When a neutral Ca monovacancy (next to 6 Cl) in a sheet of CaFCl (36-site supercell) is calculated with PBE (remark: doubtful), the total magnetic moment per cell is 0.454 μ_B and the maximum site-projected spin moment is 0.227 μ_B.
When a substitutional Ni impurity at the Co site in niobium manganese cobalt antimonide Nb$_{2}$MnCoSb$_{2}$ in R3m (substituted fraction x = 1/4) is calculated with PBE, the cell parameter a is 4.253 angstrom, the unit-cell parameter c is 20.55 angstrom, the doped-site bond distance d$_{avg}$, averaged over the 8 nearest neighbours is 2.627 angstrom and the volumetric strain based on volume per atom is 0.428 %.